[optB86b-vdW] Co4SnSb12 in Im-3, No. 204, neutral Sb monovacancy, 34 atoms per supercell, pure elements as reference (remark: doubtful: it includes the strain energy of another functional's geometry): formation energy = -0.44 eV
[HSE06] Y3AlN in Pm-3m, No. 221, Pb replacing Al, sublattice concentration 1/7: DOS near E_F (about ±0.4 eV) = 0.362 states/eV per atom
[HSE06] Zr3Ni4Ge2Si2 in C2/m, neutral Ni-on-Ge antisite, 33-atom cell: DOS near E_F (about ±0.4 eV) = 0.349 states/eV per atom
[r²SCAN] Mg2Tl in P31m, No. 157: lattice parameter along the a axis = 8.125 Å, length of lattice vector c = 3.631 Å
[HISS] HgP2(1 0 0) surface in Pna2_1, No. 33, 14.7 Å thick: calculated band gap = 2.15 eV
[r2SCAN+D3(BJ)] Sc3InAl2N6 in C2/m, neutral Al vacancy, 36-atom cell, from the pure elements: formation energy = 8.34 eV
[r²SCAN] Sc3GeTe2(0 0 1) surface in Fddd, No. 70, 18.0 Å thick: DOS near E_F (about ±0.2 eV) = 0.447 states/eV per atom
[HSE06] Zr2MnZn in P4/mmm, No. 123, neutral Zr antisite on the Zn site, 32-atom host supercell: DOS near E_F (about ±0.4 eV) = 0.642 states/eV per atom
[LDA] AlBN2 in P-4m2, No. 115, neutral B monovacancy, 32-atom host supercell (remark: doubtful: the cell, or its vacuum, may be too small for this result): total magnetic moment per cell = 0.500 μB, max. atomic spin moment m_s = 0.133 μB
[BEEF-vdW] AuCuSi in F-43m, No. 216 (remark: doubtful): DOS near E_F (about ±0.4 eV) = 0.392 states/eV per atom
[r2SCAN+rVV10] MgCu3Ga2(10-10) surface in P6_3/mmc, No. 194, 7.2 Å thick (remark: doubtful): DOS near E_F (about ±0.2 eV) = 0.415 states/eV per atom
[optB88-vdW] Ta2NiAl3 in R-3m, No. 166, In replacing Al, sublattice concentration 1/12: DOS near E_F (about ±0.4 eV) = 0.562 states/eV per atom
[LDA] InGaAl2P4 in R3m, No. 160, neutral Al monovacancy (site 2 of 2), 32-atom host supercell: calculated energy gap between occupied and unoccupied states = 0.000 eV
[HSE06] MgNi2IrO6 in R3, No. 146, Co replacing Ni (site 1 of 2), sublattice concentration 1/8 (remark: doubtful): calculated largest E_g near the Fermi energy = 0.224 eV, calculated energy gap between occupied and unoccupied states = 0.000 eV, total magnetic moment per cell = 3 μB, max. atomic spin moment m_s = 1.586 μB
[r²SCAN] W8Cr in I4/mmm, No. 139: lattice parameter along the a axis = 9.409 Å, length of lattice vector c = 3.145 Å, ρ = 18.16 g cm⁻³, average nearest-neighbour interatomic distance = 2.696 Å, shortest interatomic distance = 2.686 Å
[HISS] SrMoO4 (strontium molybdate) in P2_1/c, No. 14: calculated min. direct gap = 6.711 eV
[r²SCAN] Cd2SnGePSb3 in P1: ρ = 5.495 g cm⁻³, average nearest-neighbour interatomic distance = 2.556 Å, lattice parameter along the a axis = 6.288 Å, cell parameter along the b axis = 6.359 Å, length of lattice vector c = 7.538 Å, average distance between Sn and its 4 nearest neighbours = 2.758 Å
[MACE-MPA-0 (machine-learned potential)] Nb2Ir6AlSi3 in I4mm: v_t (polycrystal) = 2.677 km s⁻¹, θ_D from the mean sound velocity = 370.4 K
[AK13] Ga3AlP2As2 in Amm2, No. 38, neutral P monovacancy (next to 4 Ga), 32-atom host supercell: calculated largest E_g near the Fermi energy = 0.848 eV, calculated energy gap between occupied and unoccupied states = 0.000 eV
[r²SCAN] MgGa2O4 in R3m: mean atomic volume = 10.2 Å³ per atom
[PET-OMat-S (machine-learned potential)] Tl2HfCl4Br2 in C2/m, No. 12: E_f = -1.62 eV per atom
[HISS] Y2Co2Zn in P4/mbm, No. 127, Li replacing Zn, sublattice concentration 1/6 (remark: doubtful: it relaxed to a cell whose proportions differ from the given one's by over 8%): DOS near E_F (about ±0.4 eV) = 0.406 states/eV per atom, degree of spin polarisation around E_F = 3.57 %, total magnetic moment per cell = 10.65 μB, max. atomic spin moment m_s = 1.822 μB
[r2SCAN+D3(BJ)] Ga5Al2PAs6 in I-4m2, No. 119, Sn replacing As (site 2 of 3), sublattice concentration 1/12 (remark: doubtful): energy of substitution = 1.79 eV
[LDA] SiSe (silicon monoselenide) in Cmc2_1, No. 36, 2D sheet, 2L: directional harmonic mean hole mass ⟨1/m_h*⟩⁻¹ = 1.173 m_0
[HSE06] MgLu2TiO6(0 1 0) surface in P2_1/c, No. 14, 5.5 Å thick: CBM depth below vacuum = 2.08 eV
[HSEsol] K3In2Br5(1 1 0) surface in I4/mmm, No. 139, 9.8 Å thick: calculated min. direct gap = 2.880 eV
[PBEsol] Cu3Al2(10-11) surface in R-3m, No. 166, 9.3 Å thick (remark: doubtful): DOS near E_F (about ±0.2 eV) = 0.329 states/eV per atom
[optB88-vdW] BaMg2Ag4Zn in R-3m (remark: doubtful: it includes the strain energy of another functional's geometry): E_f = -0.21 eV per atom
[WC] Ca2PtPd3Si4 in P-4m2, No. 115, neutral Pt antisite on the Pd site (5-fold site), 40 atoms per supercell, pure elements as reference (remark: doubtful: it includes the strain energy of another functional's geometry): formation energy = -0.61 eV
[LDA] NbPtCu(11-20) surface in P-6m2, No. 187, 10.8 Å thick (remark: doubtful: it includes the strain energy of another functional's geometry): surface energy γ = 2.91 J/m²
[HSE06] La2Pd2Sn(1 0 0) surface in P4/mbm, No. 127, 11.7 Å thick: electron work function = 2.54 eV
[r2SCAN+rVV10] NbW3S3Se5 in Pm, neutral Nb interstitial, 24-atom cell, from the pure elements (remark: doubtful: the cells may differ in a second way, such as a distortion that only some of them made, so their differences needn't come from the stated change): formation energy = 0.92 eV